DFT results

compound  space group  system  method  remark  valence band maximum below the vacuum level [eV]
SrNiO₃  P6₃mc  (101̄0) surface, 13.9-Å-thick slab  LDA+U  -  4.3
CsInBiH  P3m1  (112̄0) surface, 7.1-Å-thick slab  r²SCAN  -  3.7
Ca₂AsH  P4/nmm  (100) surface, 6.5-Å-thick slab  HSE  -  3.6
InGaAl₂O₆  C2/c  (001) surface, 5.2-Å-thick slab  TM  -  6.6
Sr2UCu2S5  C2/m  (010) surface, 3.9 Å film  HSE12  -  5.1
Nb3TeI7  P3m1  sheet, 1 layer  HSE06+D3(BJ)  doubtful  5.2
KAcSeTe  R3m  (112̄0) surface, 7.0-Å-thick slab  HSE12  -  4.7
ordered CdS₀.₈Se₀.₂  I4̄  (100) surface, 18.6-Å-thick slab  r²SCAN+rVV10  -  6.1
RbAu₂PSe₄  I222  (010) surface, 8.0-Å-thick slab  GGA-PBEsol  -  5.1
Rb₂TeO₂F₄  C2/m  (110) surface, 20.7-Å-thick slab  r²SCAN+D4  -  5.9
Cd₄ZnSe₂Te₃  Imm2  (010) surface, 4.4-Å-thick slab  optB88-vdW  -  5.5
Mg₂TaN₃  C2/m  (010) surface, 13.9-Å-thick slab  LDA  -  4.6
SrZnCl₄  I4₁/a  (001) surface, 10.7-Å-thick slab  HSE  -  8.6
MgCd₄Se₂Te₃  R3m  (112̄0) surface, 4.5-Å-thick slab  BEEF-vdW  -  5.9
In₂Ga₂Se₃Te  Pm  ultrathin sheet, 1-layer slab  PBEsol+D3(BJ)  doubtful  5.9
ZrO2  -  (110) film, about 7 Å thick, with Hf for the outermost Zr  HSE06@PBE  -  7.3
BaAg₄As₂  P4₂/mnm  (001) surface, 4.3-Å-thick slab  GGA-PBEsol  -  2.9
Pd₂TeSe₆  P3̄1m  (112̄0) surface, 13.4-Å-thick slab  GGA-PBEsol  -  5.0
HfPt₂S₃Se₃  Cm  ultrathin sheet, 1-layer slab  vdW-DF-C09  doubtful  5.7
In₂HfSiO₇  Cm  (010) surface, 8.8-Å-thick slab  mBEEF  -  7.3
Ge₂PtS₂Te₂  -  neutral antisite Ge on the Pt sublattice (GePt) in a sheet, 35-atom host supercell  r²SCAN  -  5.9
CsBaIrH₆  F4̄3m  (110) surface, 8.8-Å-thick slab  r²SCAN  -  4.2
Al₂GeO₅  Cmcm  (001) surface, 9.4-Å-thick slab  SCAN  -  8.5
NbPo₂H  R3m  ultrathin sheet, number of layers: 3  rVV10  -  4.4
KHgS  C2/m  (001) surface, 7.1-Å-thick slab  r²SCAN  -  3.2
Hf₂PtS₃Se₃  Cm  ultrathin sheet, 1-layer slab  MS1  -  5.8
Sr₂YSbO₆  P2₁/c  (010) surface, 11.7-Å-thick slab  r²SCAN  -  5.9
RbNaTlBi  -  thin film exposing the (112̄0) face, film thickness ~11 Å, plane indexed on the ordered lattice  r²SCAN  -  3.0
Ag2MnCr2S6  C2/m  (010) surface, 5.1 Å film  HSE  doubtful  5.6
In₂Ga₃P₄As  Cm  (010) surface, 6.0-Å-thick slab  LDA  -  5.4
HfSSe  C2/m  ultrathin sheet, number of layers: 3  rVV10  -  5.9
SrTcO₃  C2/m  (100) surface, 18.2-Å-thick slab  r²SCAN  -  3.6